Crystal  Case  Functional  Remark  log10 of the fractional coverage of physisorbed or chemisorbed intact molecules in equilibrium with the gas at 250 °C, not counting reactions
aminated monoclinic HfO2(001), with 3.8 bridging NH2 and 3.8 bridging OH per nm²  butanethiol adsorbed, 1.06 nm² cell, gas at 10 Pa  transition-state theory on rev-vdW-DF2//r2SCAN+rVV10  not checked against measurements; the slab has a lower form  -7.8